r²SCAN+rVV10 run on a-SiC:H (42 at.% H, Si40C44H60), reaction Si-Si + NH3 → Si-NH2 + H-Si of one molecule with one Si-Si bond, at a representative 2.33 Å Si–Si bond, attacked Si coordinated by 1 H, 1 C and 2 Si, leaving Si by 3 C and 1 Si at 99°, 103° and 114° to the bond (remark: the glass is a bond-switching model; other bonds change too) finished: zero-point correction to the energy of the molecule beside the bond before it reacts (relative to the free gas and the empty glass) = 0.05 eV, zero-point correction to the reaction energy (from the free gas and the empty glass) = 0.04 eV
r²SCAN+rVV10 run on porous organosilica glass (SiCOH) with Me/Si = 2/3 (simulation cell: Si27C18O45H54), reaction Si-O + HF → Si-F + H-O of one molecule with one Si-O bond, one representative site, d(Si–O) = 1.62 Å, ∠Si–O–Si = 139°, attacked Si bound to 3 O + 1 C, leaving O to 2 Si (remark: the glass is a bond-switching model) finished: zero-point correction to the energy of the molecule beside the bond before it reacts (relative to the free gas and the empty glass) = 0.07 eV, zero-point correction to the reaction energy (from the free gas and the empty glass) = 0.09 eV